HSE06 run on ZnAs in Pbca finished: N_v*K* (electrons, HSE06) = 7.5, HSE06 conduction-band effective mass in the light-mass direction = 0.19 m_e, HSE06 electron effective mass along the heaviest direction = 0.22 m_e, smallest HSE06 direct gap between the first and second conduction bands near the band edge = 0.29 eV, assured Fermi surface complexity factor for electrons from HSE06 = 7.5, assured electron density-of-states effective mass (HSE06) = 0.79 m_e
HSE06 run on chalcopyrite SnMgP2 finished: N_v*K* (electrons, HSE06) = 0.9, HSE06 conduction-band effective mass in the light-mass direction = 0.18 m_e, HSE06 electron effective mass along the heaviest direction = 0.18 m_e, smallest HSE06 direct gap between the first and second conduction bands near the band edge = 0.14 eV, assured Fermi surface complexity factor for electrons from HSE06 = 0.9, assured electron density-of-states effective mass (HSE06) = 0.17 m_e
HSE06 run on Zn3Se2S in Cc finished: N_v*K* (electrons, HSE06) = 1, HSE06 conduction-band effective mass in the light-mass direction = 0.16 m_e, HSE06 electron effective mass along the heaviest direction = 0.16 m_e, smallest HSE06 direct gap between the first and second conduction bands near the band edge = 1.14 eV, assured Fermi surface complexity factor for electrons from HSE06 = 1, assured electron density-of-states effective mass (HSE06) = 0.16 m_e
HSE06 run on In3AlN4 in Cm finished: N_v*K* (electrons, HSE06) = 0.9, HSE06 conduction-band effective mass in the light-mass direction = 0.14 m_e, HSE06 electron effective mass along the heaviest direction = 0.16 m_e, assured Fermi surface complexity factor for electrons from HSE06 = 0.9, assured electron density-of-states effective mass (HSE06) = 0.14 m_e, min[E_CB2(k) − E_CB1(k)] for k near the CBM (HSE06, up to 5 eV) = 3.10 eV
HSE06 run on Ba3Sn2O7 in I4/mmm finished: N_v*K* (electrons, HSE06) = 1, HSE06 conduction-band effective mass in the light-mass direction = 0.32 m_e, HSE06 electron effective mass along the heaviest direction = 0.59 m_e, smallest HSE06 direct gap between the first and second conduction bands near the band edge = 1.88 eV, assured Fermi surface complexity factor for electrons from HSE06 = 1, assured electron density-of-states effective mass (HSE06) = 0.38 m_e
HSE06 run on Ga3O7P in R3m finished: N_v*K* (electrons, HSE06) = 1, HSE06 conduction-band effective mass in the light-mass direction = 0.34 m_e, HSE06 electron effective mass along the heaviest direction = 0.38 m_e, assured Fermi surface complexity factor for electrons from HSE06 = 1, assured electron density-of-states effective mass (HSE06) = 0.36 m_e, min[E_CB2(k) − E_CB1(k)] for k near the CBM (HSE06, up to 5 eV) = 4.10 eV
HSE06 run on ordered In0.75Ga0.25N in Cm finished: N_v*K* (electrons, HSE06) = 0.9, HSE06 conduction-band effective mass in the light-mass direction = 0.10 m_e, HSE06 electron effective mass along the heaviest direction = 0.11 m_e, assured Fermi surface complexity factor for electrons from HSE06 = 0.9, assured electron density-of-states effective mass (HSE06) = 0.10 m_e, min[E_CB2(k) − E_CB1(k)] for k near the CBM (HSE06, up to 5 eV) = 3.01 eV
HSE06 run on In2AlN3 in Cmc21 finished: N_v*K* (electrons, HSE06) = 0.9, HSE06 conduction-band effective mass in the light-mass direction = 0.18 m_e, HSE06 electron effective mass along the heaviest direction = 0.19 m_e, smallest HSE06 direct gap between the first and second conduction bands near the band edge = 2.54 eV, assured Fermi surface complexity factor for electrons from HSE06 = 0.9, assured electron density-of-states effective mass (HSE06) = 0.18 m_e
HSE06 run on Ga2InN3 in Cm finished: N_v*K* (electrons, HSE06) = 1, HSE06 conduction-band effective mass in the light-mass direction = 0.16 m_e, HSE06 electron effective mass along the heaviest direction = 0.17 m_e, smallest HSE06 direct gap between the first and second conduction bands near the band edge = 2.48 eV, assured Fermi surface complexity factor for electrons from HSE06 = 1, assured electron density-of-states effective mass (HSE06) = 0.16 m_e
HSE06 run on ordered ZnSe0.25S0.75 in I-42m finished: N_v*K* (electrons, HSE06) = 1, HSE06 conduction-band effective mass in the light-mass direction = 0.19 m_e, HSE06 electron effective mass along the heaviest direction = 0.19 m_e, smallest HSE06 direct gap between the first and second conduction bands near the band edge = 1.06 eV, assured Fermi surface complexity factor for electrons from HSE06 = 1, assured electron density-of-states effective mass (HSE06) = 0.19 m_e
HSE06 run on CaBaGeS4 in P2_1/m finished: N_v*K* (electrons, HSE06) = 1, HSE06 conduction-band effective mass in the light-mass direction = 0.51 m_e, HSE06 electron effective mass along the heaviest direction = 1.22 m_e, smallest HSE06 direct gap between the first and second conduction bands near the band edge = 0.10 eV, assured Fermi surface complexity factor for electrons from HSE06 = 1, assured electron density-of-states effective mass (HSE06) = 0.82 m_e
HSE06 run on Al2InN3 in Cmc2_1 finished: N_v*K* (electrons, HSE06) = 1, HSE06 conduction-band effective mass in the light-mass direction = 0.29 m_e, HSE06 electron effective mass along the heaviest direction = 0.30 m_e, smallest HSE06 direct gap between the first and second conduction bands near the band edge = 2.37 eV, assured Fermi surface complexity factor for electrons from HSE06 = 1, assured electron density-of-states effective mass (HSE06) = 0.28 m_e
HSE06 run on Pb5Te4Se in I4/mmm finished: N_v*K* (electrons, HSE06) = 4.4, HSE06 conduction-band effective mass in the light-mass direction = 0.05 m_e, HSE06 electron effective mass along the heaviest direction = 0.05 m_e, smallest HSE06 direct gap between the first and second conduction bands near the band edge = 0.36 eV, assured Fermi surface complexity factor for electrons from HSE06 = 4.4, assured electron density-of-states effective mass (HSE06) = 0.14 m_e
HSE06 run on BiBa6P3 in P2_1/m finished: N_v*K* (electrons, HSE06) = 1.8, HSE06 conduction-band effective mass in the light-mass direction = 0.31 m_e, HSE06 electron effective mass along the heaviest direction = 0.74 m_e, smallest HSE06 direct gap between the first and second conduction bands near the band edge = 0.01 eV, assured Fermi surface complexity factor for electrons from HSE06 = 1.6, assured electron density-of-states effective mass (HSE06) = 0.69 m_e
HSE06 run on ordered Mg0.5Hg0.5Se in Pmn2_1 finished: N_v*K* (electrons, HSE06) = 0.9, HSE06 conduction-band effective mass in the light-mass direction = 0.13 m_e, HSE06 electron effective mass along the heaviest direction = 0.16 m_e, smallest HSE06 direct gap between the first and second conduction bands near the band edge = 2.17 eV, assured Fermi surface complexity factor for electrons from HSE06 = 0.9, assured electron density-of-states effective mass (HSE06) = 0.14 m_e
HSE06 run on ordered BeGeSb0.5P1.5 in C2 finished: N_v*K* (electrons, HSE06) = 1.4, HSE06 conduction-band effective mass in the light-mass direction = 0.28 m_e, HSE06 electron effective mass along the heaviest direction = 0.99 m_e, smallest HSE06 direct gap between the first and second conduction bands near the band edge = 0.04 eV, assured Fermi surface complexity factor for electrons from HSE06 = 1.4, assured electron density-of-states effective mass (HSE06) = 0.50 m_e